Calculated properties

Compound & Space group & System & Method & Remark & Result \\
\hline
the reaction Al(C2H5)2F* → Al(C2H5)2* + F* on Al-terminated RuAl(100) & - & - & r2SCAN+rVV10//rev-vdW-DF2 & this method puts whole depositions too far uphill & reaction energy (each species adsorbed separately) 1.00 eV \\
alpha-cristobalite SiO$_2$ (101) surface carrying 4.9 × 10¹⁴ NH$_2$/cm² & - & band of the free N-H stretch of weakly hydrogen-bonded NH2 bonded to Hf and Si (one mode per cell) at the reacting site after the step N-H* + Hf(NEtMe)4 → N-Hf(NEtMe)3* + HNEtMe, 1.6 nm² surface cell & r2SCAN+rVV10 & such values missed their lab check in r2SCAN+rVV10; one of several forms of this termination; the product may have lower forms & harmonic wavenumber 3447 cm-1; harmonic wavenumber with D in place of H 2527 cm-1 \\
bare CoSi2(111), ending in a Si-Co-Si trilayer & - & surface Si atom (bonded to 3 Co and 3 Si, and to C of the adsorbate; level with the adsorbate-free surface's top heavy atom) beside reacted GaEt3 (split into C4H10Ga (on Co and Si) and C2H5 (on Si)), coverage 0.91 per nm² & r2SCAN+rVV10 & other products may be lower & shortest bond length Si-Co 2.32 Å; longest bond length Si-Co 2.34 Å; shortest bond length Si-Si 2.59 Å; longest bond length Si-Si 2.60 Å; bond length Si-C (to the adsorbate) 1.91 Å \\
pristine Cu(111) & - & reaction C6H6N* + NH3 → aniline + NH2* at a full inhibitor layer of aniline (bound by aniline → C6H6N* + ½ H2; 5.4 per nm²), surface cell area 1.48 nm² & r2SCAN+rVV10 & the reference surface relaxed to a lower form & Bader charge of the reacting H atom at the transition state 0.50 e \\
indium zinc oxide (amorphous, 2 In per 1 Zn) & - & O atom (bonded to 3 In and 1 Zn; 3.76 Å from the defect) at an O vacancy (charge +2; the missing O was bonded to 3 In and 1 Zn; nearest metals In at 2.1 Å, In at 2.2 Å, Zn at 2.3 Å, In at 2.7 Å and Zn at 3.2 Å) & DFT-r2SCAN & not checked against measurements; a learned potential made the glass; includes a lasting rearrangement of the glass; without the cell's charged background, about 0.2 eV higher per unit of positive charge; with the core hole its sign may differ & initial-state O 1s binding-energy shift (relative to its element's mean in the defect-free film) 0.33 eV; initial-state O 1s binding-energy shift (relative to the same atom without the defect) -0.21 eV \\
the gas-phase dissociative ionization e⁻ + MgCl(OEt) → MgCl + OEt⁺ (rearranged) + 2 e⁻ & - & - & ωB97M-V//ωB97X-D3(BJ) & not checked against measurements & thermochemical threshold energy at 0 K 10.29 eV \\
CH$_3$C(CH$_3$)N* → CH$_3$CN* + CH$_3$* on N/Ti-terminated TiN(100) & - & - & harmonic transition-state theory on r2SCAN+rVV10//rev-vdW-DF2 & the same calculation in rev-vdW-DF2 missed its lab check on barriers & log10 of the forward rate constant in s⁻¹ (200 °C) -2.1; log10 of the forward rate constant in s⁻¹ (300 °C) 0.5; log10 of the forward rate constant in s⁻¹ (400 °C) 2.3; log10 of the backward rate constant in s⁻¹ (300 °C, per site at unit coverages) 5.0 \\
antipolar orthorhombic (Pbca) ZrO2 with Gd on 12.5% of the cation sites and Ta on 12.5% of the cation sites & - & stress-free, one quasi-random Zr24Gd4Ta4O64 cell & HSE06 on r2SCAN+rVV10 geometries & not checked against measurements & energy relative to the polar Pca21 phase -3.2 meV per formula unit \\
the reaction MoO(PhEt)* → Mo(PhEt)* + O* on Mo(111) & - & PhEt: ethylbenzene & harmonic transition-state theory on rev-vdW-DF2 & this method missed its lab check on barriers & log10 of the forward rate constant in s⁻¹ (200 °C) 4.8; log10 of the forward rate constant in s⁻¹ (300 °C) 6.3; log10 of the forward rate constant in s⁻¹ (400 °C) 7.4; log10 of the backward rate constant in s⁻¹ (300 °C, per site at unit coverages) 6.0 \\
free-standing fluorite (Fm-3m) CeO$_2$(110) slab with 8 cation layers & - & O → NH substitution, 2 per 42 Å² on each side & r2SCAN on r2SCAN+rVV10 geometries & not checked against measurements; sensitive to the arrangement of H & magnitude of the difference between its faces' vacuum levels 0.00 eV \\
chlorine-terminated Si(001)-2×1 surface with one phosphorus atom just beneath the reaction site & - & reaction SiH4(g) + Cl* → H* + SiH3Cl(g) (exchange with a surface group; the two bonds swap partners) at a surface Si atom, 2.36 nm² supercell & r2SCAN+rVV10 & - & H-Si distance at the transition state (a bond that the reaction forms) 1.62 Å; Si-Cl distance at the transition state (a bond that the reaction forms) 2.36 Å; H-Si distance at the transition state (a bond that the reaction breaks) 1.78 Å; Si-Cl distance at the transition state (a bond that the reaction breaks) 2.33 Å; lower bound on the transition state's imaginary frequency 301 cm-1 \\
the (100) surface of polar orthorhombic (Pca21) ZrO2 & - & polar axis c, with water at a chemical potential of -1.5 eV from a free molecule's energy at 0 K, lowest termination found & r2SCAN+rVV10 & this method missed its lab check & surface energy 1.46 J/m² \\
Cl on O's site in amorphous In-Ga-Zn oxide (In:Ga:Zn = 3:2:1) & - & at an O site originally bonded to Ga at 1.88 Å, Zn at 1.98 Å, In at 2.36 Å, In at 2.58 Å & DD-PBE0 & a learned potential made the glass; not checked against measurements; one site in one model & reaction energy of filling the O vacancy (negative if favourable) (from ½Cl2, charge 0 when empty and +1 when filled, Fermi level at the conduction band minimum) -2.52 eV; reaction energy of filling the O vacancy (negative if favourable) (from ½Cl2, charge +2 when empty and +1 when filled, Fermi level at the conduction band minimum) -3.22 eV \\
Zr-doped anatase TiO$_2$ (5 Zr replacing Ti per 8 f.u.) & - & SG P2, 1 SQS cell, unstressed, ideal-anatase axes a ≤ b, 1 domain, 0 K, const. strain & DFT (LDA) & the same calculation in r2SCAN+rVV10 missed its lab check & lowest principal static permittivity 17.8; middle principal static permittivity 25.0; highest principal static permittivity 25.8 \\
N$_2$H$_4$ adsorbed on unsupported graphene & - & non-dissociative adsorption, θ = 0.77 nm⁻² & rev-vdW-DF2//r2SCAN+rVV10 & - & adsorption energy (negative if bound) -0.21 eV \\
amorphous In-Ga-Zn oxide (In:Ga:Zn = 4:1:1) & - & O atom (bonded to 4 In; 2.94 Å from the defect) at an O vacancy holding one H (charge +1; as H on metal; the missing O was bonded to 2 In and 1 Ga; nearest metals In at 2.0 Å, In at 2.2 Å, Ga at 2.9 Å, In at 3.3 Å and In at 3.9 Å) & DFT-r2SCAN & such values missed their lab check; a learned potential made the glass; includes a lasting rearrangement of the glass & quadrupole coupling C_Q of ¹⁷O -2.02 MHz; field-gradient asymmetry η 0.80 \\
A-type lanthanum(III) oxide & - & Co dopant on a La site (CoLa), lowest formation energy configuration for each q & DD-r2SCAN & not checked against measurements & transition level above valence band (-1/-2) 4.85 eV; pressure coefficient of the transition level's height above the valence band (-1/-2) 41 meV/GPa; pressure coefficient of the transition level's depth below the conduction band (-1/-2) -38 meV/GPa \\
charge-compensated Y/Ge co-doped polar orthorhombic Hf$_{0.5}$Zr$_{0.5}$O$_2$ (Pca2_1) with Y on 6.25% and Ge on 3.12% of cation sites and vacancies on 1.56% of O sites & - & zero stress, single Zr$_{15}$Hf$_{14}$Y$_2$GeO$_{63}$ SQS, single domain, axis 1 ∥ long axis, axis 3 ∥ P (fluorite reference) & r2SCAN+rVV10 & - & clamped-ion elastic constant C33 437 GPa \\
gaseous Y(tBu)Cl2 & - & name: (tert-butyl)dichloroyttrium & ωB97X-D3(BJ) & - & zero-point energy 3.307 eV \\
Σ5 (210)[001] symmetric tilt grain boundary in bcc Fe & - & - & DFT-PBEsol & not checked against measurements; the boundary has opposed moments; the cleaved cell has opposed moments & work of separation 4.37 J/m² \\
amorphous Si$_3$N$_4$ with 4.3×10¹⁴ cm⁻² NH$_2$ and 4.3×10¹⁴ cm⁻² NH & - & GeH4 adsorbed, surface cell area 1.16 nm² & optB88-vdW//r2SCAN+rVV10 & not checked against measurements; one patch of a glass that a learned potential made; the slab has a lower form & molecular adsorption energy (negative if bound) -0.40 eV \\
PbZnCa & P6$_3$/mmc & r2SCAN-optimized geometry & DFT-HSE06 & - & mean Fermi velocity 6.80 ×10⁵ m/s \\
cubic BAs & F-43m & Ni on B's site & DD-RSH-CAM & this method missed its lab check on levels & zero phonon line (electron capture at charge 0) 1.29 eV; relaxation energy (electron capture at charge 0) 0.13 eV; mean phonon energy (electron capture at charge 0) 68 meV; lower bound on the Huang Rhys factor (electron capture at charge 0) 1.9; classical barrier to nonradiative capture (electron capture at charge 0) 2.57 eV; emission peak if radiative (electron capture at charge 0) 1.16 eV \\
bare W(110) & - & ordered monolayer of the sulfonic acid C6H6O3S (R-SO3H → RSO3* + ½ H2, R = phenyl), 4.04 molecules per nm², 2 per cell & optB88-vdW on rev-vdW-DF2 geometries & not checked against measurements; noisy by about 0.05 eV & work function of the uncoated surface 5.07 eV \\